TaMo2S3Se3 in Cm, neutral V(Se) defect (site 2 of 3), calculated in a cell of 27 atoms / r2SCAN+D3(BJ) / average nearest-neighbor outward relaxation at the defect site -0.026 Å / largest displacement of a host atom 0.084 Å
Ca2Cu6P5 in I4/mmm, neutral V(P) defect (site 3 of 3), calculated in a cell of 26 atoms / r2SCAN / average nearest-neighbor outward relaxation at the defect site -0.004 Å / largest displacement of a host atom 0.130 Å
ScInAlN3 in P3m1, neutral V(Al) defect (site 1 of 2), calculated in a cell of 36 atoms / PBEsol / average nearest-neighbor outward relaxation at the defect site 0.559 Å / largest displacement of a host atom 0.681 Å
Mn3FeSi4 in R3, neutral Fe(Si) defect (next to 1 Fe, 6 Mn and 6 Si), calculated in a cell of 32 atoms / r2SCAN / average nearest-neighbor outward relaxation at the defect site -0.005 Å / largest displacement of a host atom 0.126 Å